r²SCAN run on La8CuIn2 (space group C2/m, no. 12) finished: 44 component of the elastic stiffness tensor in Voigt notation = 19.0 GPa, 55 component of the elastic stiffness tensor in Voigt notation = 11.8 GPa, 66 component of the elastic stiffness tensor in Voigt notation = 17.0 GPa, 15 component of the elastic stiffness tensor in Voigt notation = -1.2 GPa, 25 component of the elastic stiffness tensor in Voigt notation = 5.8 GPa, 35 component of the elastic stiffness tensor in Voigt notation = -6.8 GPa
r2SCAN+rVV10 run on TlS (space group R-3m, no. 166) finished: 11 component of the elastic stiffness tensor in Voigt notation = 73.0 GPa, 12 component of the elastic stiffness tensor in Voigt notation = 48.2 GPa, 13 component of the elastic stiffness tensor in Voigt notation = 38.0 GPa, 33 component of the elastic stiffness tensor in Voigt notation = 59.6 GPa, 44 component of the elastic stiffness tensor in Voigt notation = 15.5 GPa, 14 component of the elastic stiffness tensor in Voigt notation = -1.6 GPa
r²SCAN run on Ca2Zn12Al5 (space group R-3m, no. 166) finished: 11 component of the elastic stiffness tensor in Voigt notation = 140 GPa, 12 component of the elastic stiffness tensor in Voigt notation = 40.2 GPa, 13 component of the elastic stiffness tensor in Voigt notation = 47.0 GPa, 33 component of the elastic stiffness tensor in Voigt notation = 148 GPa, 44 component of the elastic stiffness tensor in Voigt notation = 40.9 GPa, 14 component of the elastic stiffness tensor in Voigt notation = -0.1 GPa
r²SCAN run on Na3NpO4(OH)2·2H2O (space group P21/c, no. 14) finished: 44 component of the elastic stiffness tensor in Voigt notation = 13.5 GPa, 55 component of the elastic stiffness tensor in Voigt notation = 17.3 GPa, 66 component of the elastic stiffness tensor in Voigt notation = 11.8 GPa, 15 component of the elastic stiffness tensor in Voigt notation = -1.9 GPa, 25 component of the elastic stiffness tensor in Voigt notation = -2.7 GPa, 35 component of the elastic stiffness tensor in Voigt notation = -7.8 GPa
r²SCAN run on ZrTaCN (space group R3m, no. 160) finished: 11 component of the elastic stiffness tensor in Voigt notation = 522 GPa, 12 component of the elastic stiffness tensor in Voigt notation = 165 GPa, 13 component of the elastic stiffness tensor in Voigt notation = 183 GPa, 33 component of the elastic stiffness tensor in Voigt notation = 488 GPa, 44 component of the elastic stiffness tensor in Voigt notation = 199 GPa, 14 component of the elastic stiffness tensor in Voigt notation = 36.0 GPa
r2SCAN+rVV10 run on PdTeI2 (space group P-1, no. 2) finished: 11 component of the elastic stiffness tensor in Voigt notation = 36.4 GPa, 12 component of the elastic stiffness tensor in Voigt notation = 16.8 GPa, 13 component of the elastic stiffness tensor in Voigt notation = 16.3 GPa, 22 component of the elastic stiffness tensor in Voigt notation = 62.0 GPa, 23 component of the elastic stiffness tensor in Voigt notation = 13.2 GPa, 33 component of the elastic stiffness tensor in Voigt notation = 30.3 GPa
r²SCAN run on SrY5 (space group Amm2, no. 38) finished: 44 component of the elastic stiffness tensor in Voigt notation = 21.1 GPa, 55 component of the elastic stiffness tensor in Voigt notation = 21.3 GPa, 66 component of the elastic stiffness tensor in Voigt notation = 21.7 GPa
r2SCAN+rVV10 run on K2SiAs2 (space group Ibam, no. 72) finished: 11 component of the elastic stiffness tensor in Voigt notation = 41.9 GPa, 12 component of the elastic stiffness tensor in Voigt notation = 16.0 GPa, 13 component of the elastic stiffness tensor in Voigt notation = 10.7 GPa, 22 component of the elastic stiffness tensor in Voigt notation = 50.5 GPa, 23 component of the elastic stiffness tensor in Voigt notation = 5.2 GPa, 33 component of the elastic stiffness tensor in Voigt notation = 78.4 GPa
r2SCAN+rVV10 run on AgTeSe3 (space group C2/m, no. 12) finished: 11 component of the elastic stiffness tensor in Voigt notation = 43.2 GPa, 12 component of the elastic stiffness tensor in Voigt notation = 15.4 GPa, 13 component of the elastic stiffness tensor in Voigt notation = 28.0 GPa, 22 component of the elastic stiffness tensor in Voigt notation = 63.4 GPa, 23 component of the elastic stiffness tensor in Voigt notation = 19.5 GPa, 33 component of the elastic stiffness tensor in Voigt notation = 66.4 GPa
r²SCAN run on Cu8Al2Si (space group C2/m) finished: 11 component of the elastic stiffness tensor in Voigt notation = 256 GPa, 12 component of the elastic stiffness tensor in Voigt notation = 131 GPa, 13 component of the elastic stiffness tensor in Voigt notation = 74.9 GPa, 22 component of the elastic stiffness tensor in Voigt notation = 196 GPa, 23 component of the elastic stiffness tensor in Voigt notation = 126 GPa, 33 component of the elastic stiffness tensor in Voigt notation = 265 GPa
r²SCAN run on YCr2Al20 (space group Fd-3m) finished: 11 component of the elastic stiffness tensor in Voigt notation = 166 GPa, 12 component of the elastic stiffness tensor in Voigt notation = 57.5 GPa, 44 component of the elastic stiffness tensor in Voigt notation = 59.8 GPa
r2SCAN+rVV10 run on Ag2TeSe2S (space group Cc, no. 9) finished: 11 component of the elastic stiffness tensor in Voigt notation = 44.1 GPa, 12 component of the elastic stiffness tensor in Voigt notation = 25.2 GPa, 13 component of the elastic stiffness tensor in Voigt notation = 9.9 GPa, 22 component of the elastic stiffness tensor in Voigt notation = 73.5 GPa, 23 component of the elastic stiffness tensor in Voigt notation = 22.4 GPa, 33 component of the elastic stiffness tensor in Voigt notation = 29.9 GPa
r²SCAN run on BaNiSn3 (space group I4mm, no. 107) finished: 11 component of the elastic stiffness tensor in Voigt notation = 103 GPa, 12 component of the elastic stiffness tensor in Voigt notation = 43.4 GPa, 13 component of the elastic stiffness tensor in Voigt notation = 40.3 GPa, 33 component of the elastic stiffness tensor in Voigt notation = 104 GPa, 44 component of the elastic stiffness tensor in Voigt notation = 36.4 GPa, 66 component of the elastic stiffness tensor in Voigt notation = 39.1 GPa
r²SCAN run on Ta2Nb3O12 (space group Pbcn, no. 60) finished: 11 component of the elastic stiffness tensor in Voigt notation = 87.5 GPa, 12 component of the elastic stiffness tensor in Voigt notation = 36.5 GPa, 13 component of the elastic stiffness tensor in Voigt notation = 41.0 GPa, 22 component of the elastic stiffness tensor in Voigt notation = 130 GPa, 23 component of the elastic stiffness tensor in Voigt notation = 77.0 GPa, 33 component of the elastic stiffness tensor in Voigt notation = 128 GPa
r²SCAN run on MnIr3 (space group I4/mmm, no. 139) finished: 11 component of the elastic stiffness tensor in Voigt notation = 448 GPa, 12 component of the elastic stiffness tensor in Voigt notation = 229 GPa, 13 component of the elastic stiffness tensor in Voigt notation = 198 GPa, 33 component of the elastic stiffness tensor in Voigt notation = 452 GPa, 44 component of the elastic stiffness tensor in Voigt notation = 203 GPa, 66 component of the elastic stiffness tensor in Voigt notation = 225 GPa
r²SCAN run on YAg2Au4Al (space group R-3m, no. 166) (remark: elastically unstable) finished: 11 component of the elastic stiffness tensor in Voigt notation = 160 GPa, 12 component of the elastic stiffness tensor in Voigt notation = 101 GPa, 13 component of the elastic stiffness tensor in Voigt notation = 84.0 GPa, 33 component of the elastic stiffness tensor in Voigt notation = 178 GPa, 44 component of the elastic stiffness tensor in Voigt notation = -2.0 GPa, 14 component of the elastic stiffness tensor in Voigt notation = -3.9 GPa
r²SCAN run on AuAl (space group Pnma, no. 62) finished: 11 component of the elastic stiffness tensor in Voigt notation = 161 GPa, 12 component of the elastic stiffness tensor in Voigt notation = 112 GPa, 13 component of the elastic stiffness tensor in Voigt notation = 89.6 GPa, 22 component of the elastic stiffness tensor in Voigt notation = 112 GPa, 23 component of the elastic stiffness tensor in Voigt notation = 120 GPa, 33 component of the elastic stiffness tensor in Voigt notation = 185 GPa
r²SCAN run on RhIrIn4 (space group P4/mmm) finished: 11 component of the elastic stiffness tensor in Voigt notation = 206 GPa, 12 component of the elastic stiffness tensor in Voigt notation = 40.4 GPa, 13 component of the elastic stiffness tensor in Voigt notation = 79.1 GPa, 33 component of the elastic stiffness tensor in Voigt notation = 249 GPa, 44 component of the elastic stiffness tensor in Voigt notation = 40.6 GPa, 66 component of the elastic stiffness tensor in Voigt notation = 30.4 GPa
r2SCAN+rVV10 run on Ca2Sc3Bi4 (space group P21/c, no. 14) finished: 11 component of the elastic stiffness tensor in Voigt notation = 91.6 GPa, 12 component of the elastic stiffness tensor in Voigt notation = 35.7 GPa, 13 component of the elastic stiffness tensor in Voigt notation = 35.6 GPa, 22 component of the elastic stiffness tensor in Voigt notation = 96.9 GPa, 23 component of the elastic stiffness tensor in Voigt notation = 30.2 GPa, 33 component of the elastic stiffness tensor in Voigt notation = 106 GPa
r²SCAN run on Hf3ZrPt4 (space group Pm) finished: 11 component of the elastic stiffness tensor in Voigt notation = 260 GPa, 12 component of the elastic stiffness tensor in Voigt notation = 170 GPa, 13 component of the elastic stiffness tensor in Voigt notation = 148 GPa, 22 component of the elastic stiffness tensor in Voigt notation = 283 GPa, 23 component of the elastic stiffness tensor in Voigt notation = 158 GPa, 33 component of the elastic stiffness tensor in Voigt notation = 213 GPa
r²SCAN run on Sc2CoSn6 (space group Cmmm) finished: 44 component of the elastic stiffness tensor in Voigt notation = 38.3 GPa, 55 component of the elastic stiffness tensor in Voigt notation = 60.1 GPa, 66 component of the elastic stiffness tensor in Voigt notation = 42.3 GPa
r²SCAN run on Sr2CaMoO6 (space group P21/c) finished: 11 component of the elastic stiffness tensor in Voigt notation = 203 GPa, 12 component of the elastic stiffness tensor in Voigt notation = 102 GPa, 13 component of the elastic stiffness tensor in Voigt notation = 81.6 GPa, 22 component of the elastic stiffness tensor in Voigt notation = 194 GPa, 23 component of the elastic stiffness tensor in Voigt notation = 72.1 GPa, 33 component of the elastic stiffness tensor in Voigt notation = 226 GPa
r²SCAN run on NiAl6Ge2 (space group P-62m, no. 189) (remark: elastically unstable) finished: 11 component of the elastic stiffness tensor in Voigt notation = 113 GPa, 12 component of the elastic stiffness tensor in Voigt notation = 129 GPa, 13 component of the elastic stiffness tensor in Voigt notation = 46.2 GPa, 33 component of the elastic stiffness tensor in Voigt notation = 159 GPa, 44 component of the elastic stiffness tensor in Voigt notation = 34.2 GPa
r²SCAN run on MnCoAl5 (space group P4/mmm) finished: 11 component of the elastic stiffness tensor in Voigt notation = 217 GPa, 12 component of the elastic stiffness tensor in Voigt notation = 39.8 GPa, 13 component of the elastic stiffness tensor in Voigt notation = 72.1 GPa, 33 component of the elastic stiffness tensor in Voigt notation = 176 GPa, 44 component of the elastic stiffness tensor in Voigt notation = 78.7 GPa, 66 component of the elastic stiffness tensor in Voigt notation = 64.5 GPa